DFT results

* TiN(100) (clean surface), reaction [C5H7O2]* + Mo(cht)(CO)3 → [C5H7O2]Mo(cht)(CO)2* + CO (Mo(cht)(CO)3 = tricarbonyl(cycloheptatriene)molybdenum) at a full inhibitor layer of acetylacetone (enol) (bound by Hacac → C5H7O2* + ½ H2; 3.4 per nm²), slab cell with a surface area of 1.78 nm²: r²SCAN+rVV10 (remark: not checked against measurements; from a constrained structure, not a true saddle; its electronic state is in doubt) transition-state energy relative to the adsorbed state 5.23 eV
* Si(100)-(2×1), with one H on each dimer atom, carrying the product of Si-H* + Ru(cymene)(chd) → Si-Ru(cymene)(chd·H)*, reaction Ru(cymene)(chd·H)* + H2 → RuH(cymene)* + chd·H2, slab cell with a surface area of 1.18 nm²: rev-vdW-DF2//r²SCAN+rVV10 (remark: not checked against measurements; a lower path may exist; the precursor's own reaction is doubtful; the saddle may be that of another motion) transition-state energy relative to the adsorbed state 1.00 eV, E$_{TS}$ − E(separated reactants) 0.92 eV
* bare WC(0001), ending in W, reaction [C6H5N]H* + Hf(NMe2)4 → [C6H5N]Hf(NMe2)3* + HNMe2 (Hf(NMe2)4 = tetrakis(dimethylamido)hafnium) at a full inhibitor layer of aniline (bound by aniline → C6H6N* + ½ H2; 3.4 per nm²), 0.88 nm² cell, gas at 10 Pa: transition-state theory on rev-vdW-DF2//r²SCAN+rVV10 (remark: not checked against measurements; the layer has a lower form; with estimated vibrations) log10(k_−1/s⁻¹) for the reverse step at 250 °C 4.3, Arrhenius activation energy for product desorption into the gas phase at 250 °C 0.88 eV, log10 k$_{des}$ (k$_{des}$ in s⁻¹) for the gaseous product at 250 °C 10.0, log10 of the reaction probability per surface collision at 250 °C -5.2
* amorphous SiO$_{2}$ with 4.1 OH/nm², reaction O-H* + Ru(tmm)(CO)3 → O-Ru(CO)3(tmm·H)* (Ru(tmm)(CO)3 = tricarbonyl(trimethylenemethane)ruthenium) at a full inhibitor layer of (dimethylamino)dimethyl(3,3,3-trifluoropropyl)silane (bound by SiMe2(C2H4CF3)(NMe2) + H* → SiC5H10F3* + C2H7N; 2.1 per nm²), less one molecule per cell,, surface cell area 1.45 nm², p = 10 Pa: transition-state theory on optB88-vdW//r²SCAN+rVV10 (remark: not checked against measurements; one patch of a glass that a learned potential made; the slab has a lower form; with estimated vibrations) activation energy for reaction out of the adsorbed state from the Arrhenius equation at 250 °C 1.21 eV, log10 of the forward rate constant from the adsorbed state (s⁻¹) at 250 °C 0.5, log10(k_−1/s⁻¹) for the reverse step at 250 °C 1.7, log10 of the site-normalised forward rate (s⁻¹) at 250 °C, reverse step neglected -5.0
* Cu(100) with 0.5 ML Cl in fourfold hollows, c(2×2), tricarbonyl(trimethylenemethane)ruthenium adsorbed, slab cell with a surface area of 1.01 nm²: transition-state theory on optB88-vdW//r²SCAN+rVV10 (remark: not checked against measurements) base-10 logarithm of the rate constant for desorption of the intact molecule in s⁻¹ at 150 °C 11.5, base-10 logarithm of the rate constant for desorption of the intact molecule in s⁻¹ at 250 °C 12.5
* amorphous HfO2 with 6.7 OH per nm², reaction O-H* + HfCl4 → O-HfCl3* + HCl at a full inhibitor layer of methanethiol (bound by MeSH + OH* → CH3S* + H2O; 3.3 per nm²), less one molecule per cell,, 1.19 nm² cell: HSE06-D3(BJ)//r²SCAN+rVV10 (remark: not checked against measurements; from a constrained structure, not a true saddle; one patch of a glass that a learned potential made) E$_{TS}$ − E(separated reactants) -0.82 eV, change in transition-state energy due to the inhibitor (inhibited − uninhibited, most favorable site on each) 0.95 eV
* bare (0001) face of ruthenium, reaction 2 PC8H18O3* → P2C16H34O5* + H2O* at a full inhibitor layer of octylphosphonic acid (bound by OctPO3H2 → PC8H18O3* + ½ H2; 5.7 per nm²), slab cell with a surface area of 1.57 nm²: transition-state theory on rev-vdW-DF2//r²SCAN+rVV10 (remark: r2SCAN+rVV10 missed its lab check on layers' densities and losses; the reference surface relaxed to a lower form; with estimated vibrations) Arrhenius E$_{a}$,fwd at 250 °C 1.71 eV, log10 of the forward rate constant in s⁻¹ at 250 °C -2.8, log10 of the site-normalised forward rate (s⁻¹) at 250 °C, reverse step neglected -2.8
* bare (0001) face of cobalt, reaction MoCl5 → MoCl4* + Cl* at a full inhibitor layer of butanal (bound by butanal → C4H7O* + ½ H2; 6.1 per nm²), slab cell with a surface area of 1.47 nm²: r²SCAN+rVV10 (remark: an unconfirmed saddle; the inhibitors move aside, over an unknown barrier) reacting Mo-Cl distance at the transition state 3.05 angstrom, reacting Cl-Co distance at the transition state 2.82 angstrom
* bare W(110), tetraisopropoxohafnium adsorbed on a full inhibitor layer of aniline (bound by aniline → C6H6N* + ½ H2; 2.7 per nm²), 1.48 nm² cell: rev-vdW-DF2//r²SCAN+rVV10 (remark: not checked against measurements) energy change on adsorption of the intact molecule (negative if bound) -1.17 eV
* θ-TaN(0001), with a full layer of NH in the places of the next N, MoO2Cl2 adsorbed, surface cell area 0.89 nm², p = 10 Pa: transition-state theory on optB88-vdW//r²SCAN+rVV10 (remark: not checked against measurements; crowded by its periodic images; its electronic state is in doubt; the adsorbed molecule is an ion) log10 of the equilibrium site occupancy (fraction of sites) by the intact molecule at 250 °C, neglecting reactions -4.9
* Co native oxide surface model: wurtzite CoO(0001), 5.7 OH/nm², all bridging, reaction Ru(tmm)(CO)3 → C7H5O3Ru* + H* (by C-H scission, and then H2O leaves to the gas; Ru(tmm)(CO)3 = tricarbonyl(trimethylenemethane)ruthenium) at a full inhibitor layer of 3-hexyne (bound by hexyne + H* → C6H11*; 2.8 per nm²), surface cell area 1.40 nm², p = 10 Pa: transition-state theory on optB88-vdW//r²SCAN+rVV10 (remark: not checked against measurements; an unconfirmed saddle; this method nearly closes the oxide's gap; with estimated vibrations) activation energy for reaction out of the adsorbed state from the Arrhenius equation at 250 °C 2.51 eV, log10 of the forward rate constant from the adsorbed state (s⁻¹) at 250 °C -11.2, log10(k_−1/s⁻¹) for the reverse step at 250 °C 11.8, log10 of the reaction probability per surface collision at 250 °C -29.7
* bare Mo(110), reaction MoO2Cl2 → MoO2Cl* + Cl* at a full inhibitor layer of iodoethane (bound by EtI → C2H5* + I*; 2.6 per nm²), 1.54 nm² cell, gas at 10 Pa: transition-state theory on r²SCAN+rVV10 (remark: not checked against measurements; a higher saddle may lie on the way; from a constrained structure, not a true saddle; the inhibitors move aside, over an unknown barrier; with estimated vibrations) log10 of the net rate per site in s⁻¹ at 250 °C, for this reaction in the absence of competing ones 4.2, log10 of the net rate per site in s⁻¹ at 400 °C, for this reaction in the absence of competing ones 4.1, log10 of the net rate per site in s⁻¹ at 550 °C, for this reaction in the absence of competing ones 3.7